DFT results

Crystal; Symmetry; Theory; Density of states within about 0.4 eV of the Fermi level [states/eV per atom]
Ni6LuSe8; Fm-3m; HSE06 hybrid DFT; 0.442